Computed values

Calculations on holes in SrGa4O7 (space group C2/c) with HSE06 + SOC yield a S at carrier concentration 1e+18 cm⁻³ and T = 900 K of 738 μV/K, a S at carrier concentration 1e+19 cm⁻³ and T = 900 K of 539 μV/K, a S at carrier concentration 1e+20 cm⁻³ and T = 900 K of 340 μV/K and a S at carrier concentration 1e+21 cm⁻³ and T = 900 K of 130 μV/K. Calculations on holes in O9Ta3Y (space group P21/m) with HSE06 + SOC yield a S at carrier concentration 1e+18 cm⁻³ and T = 900 K of 838 μV/K, a S at carrier concentration 1e+19 cm⁻³ and T = 900 K of 639 μV/K, a S at carrier concentration 1e+20 cm⁻³ and T = 900 K of 441 μV/K and a S at carrier concentration 1e+21 cm⁻³ and T = 900 K of 243 μV/K. With r2SCAN + SOC, we obtain for holes in OSb2Sr2Zn2 (space group P63/mmc) (remark: The undoped crystal's own electrons and holes change the coefficient by 10 μV/K or more up to 10¹⁸ per cm³ at 900 K, and the second set's often at heavier doping and lower temperature too. Those values hang on the gap, and on giving electrons and holes the same relaxation time. r2SCAN usually makes a gap too narrow. HSE06 gives these bands a gap of 0.94 eV) a S at carrier concentration 1e+18 cm⁻³ and T = 900 K of 284 μV/K, a S at carrier concentration 1e+19 cm⁻³ and T = 900 K of 291 μV/K and a S at carrier concentration 1e+20 cm⁻³ and T = 900 K of 138 μV/K. With HSE06 + SOC, we obtain for electrons in InF3 (indium fluoride) (space group R-3c) a S at carrier concentration 1e+18 cm⁻³ and T = 900 K of -547 μV/K, a S at carrier concentration 1e+19 cm⁻³ and T = 900 K of -350 μV/K and a S at carrier concentration 1e+20 cm⁻³ and T = 900 K of -166 μV/K. With HSE06 + SOC, we obtain for holes in R-niobium pentoxide a S at carrier concentration 1e+18 cm⁻³ and T = 900 K of 823 μV/K, a S at carrier concentration 1e+19 cm⁻³ and T = 900 K of 624 μV/K, a S at carrier concentration 1e+20 cm⁻³ and T = 900 K of 427 μV/K and a S at carrier concentration 1e+21 cm⁻³ and T = 900 K of 235 μV/K. Calculations on holes in Mg(H2PO4)2·2H2O (space group P21/c) with r2SCAN + SOC (remark: The holes are so heavy that they may hop rather than move in bands, which the calculation assumes) yield a S at carrier concentration 1e+18 cm⁻³ and T = 900 K of 843 μV/K, a S at carrier concentration 1e+19 cm⁻³ and T = 900 K of 645 μV/K, a S at carrier concentration 1e+20 cm⁻³ and T = 900 K of 446 μV/K and a S at carrier concentration 1e+21 cm⁻³ and T = 900 K of 245 μV/K. Calculations on electrons in KLi2BO3 (space group Pnma) with r2SCAN + SOC yield a S at carrier concentration 1e+18 cm⁻³ and T = 900 K of -567 μV/K, a S at carrier concentration 1e+19 cm⁻³ and T = 900 K of -369 μV/K and a S at carrier concentration 1e+20 cm⁻³ and T = 900 K of -183 μV/K. Calculations on holes in marcasite-type osmium ditelluride with HSE06 + SOC yield a S at carrier concentration 1e+18 cm⁻³ and T = 900 K of 624 μV/K, a S at carrier concentration 1e+19 cm⁻³ and T = 900 K of 454 μV/K, a S at carrier concentration 1e+20 cm⁻³ and T = 900 K of 270 μV/K and a S at carrier concentration 1e+21 cm⁻³ and T = 900 K of 136 μV/K. Calculations on holes in augelite Al2H3O7P with HSE06 + SOC yield a S at carrier concentration 1e+18 cm⁻³ and T = 900 K of 821 μV/K, a S at carrier concentration 1e+19 cm⁻³ and T = 900 K of 623 μV/K, a S at carrier concentration 1e+20 cm⁻³ and T = 900 K of 425 μV/K and a S at carrier concentration 1e+21 cm⁻³ and T = 900 K of 228 μV/K. Calculations on electrons in C12H24MgO2 (space group P-1) with HSE06 + SOC yield a S at carrier concentration 1e+18 cm⁻³ and T = 900 K of -756 μV/K, a S at carrier concentration 1e+19 cm⁻³ and T = 900 K of -558 μV/K, a S at carrier concentration 1e+20 cm⁻³ and T = 900 K of -360 μV/K and a S at carrier concentration 1e+21 cm⁻³ and T = 900 K of -161 μV/K. Calculations on holes in Ba3(BO3)2 (barium orthoborate) (space group R-3c) with r2SCAN + SOC (remark: The holes are so heavy that they may hop rather than move in bands, which the calculation assumes) yield a S at carrier concentration 1e+18 cm⁻³ and T = 900 K of 925 μV/K, a S at carrier concentration 1e+19 cm⁻³ and T = 900 K of 726 μV/K, a S at carrier concentration 1e+20 cm⁻³ and T = 900 K of 528 μV/K and a S at carrier concentration 1e+21 cm⁻³ and T = 900 K of 327 μV/K. With r2SCAN + SOC, we obtain for holes in Pt4SeS3 (space group P-4m2) (remark: The undoped crystal's own electrons and holes change the coefficient by 10 μV/K or more up to 10¹⁸ per cm³ at 600 K and up to 10¹⁹ at 900 K, and the second set's often at heavier doping and lower temperature too. Those values hang on the gap, and on giving electrons and holes the same relaxation time. r2SCAN usually makes a gap too narrow. HSE06 gives these bands a gap of 1.44 eV) a S at carrier concentration 1e+18 cm⁻³ and T = 900 K of 44 μV/K, a S at carrier concentration 1e+19 cm⁻³ and T = 900 K of 276 μV/K, a S at carrier concentration 1e+20 cm⁻³ and T = 900 K of 367 μV/K and a S at carrier concentration 1e+21 cm⁻³ and T = 900 K of 199 μV/K.